Computed values

trigonal As1 In4 P2 Sb1 (P3m1), at 2 GPa by DFT (PBEsol) (remark: without LO-TO splitting) -> maximum zone-center phonon frequency (no LO-TO splitting) 323 cm-1
tetragonal lanthanum rhodium germanide LaRhGe₃ (I4mm) by PET-OMAD-S (machine-learned potential) -> E_f -0.8 eV per atom
trigonal Se1 Sn3 Te2 (P3̄m1) by DFT (PBEsol) (remark: without LO-TO splitting) -> maximum zone-center phonon frequency (no LO-TO splitting) 142 cm-1
triclinic As1 Ga1 S1 Se3 (P1) by HSE06 hybrid DFT -> calculated minimum vertical band gap 2.377 eV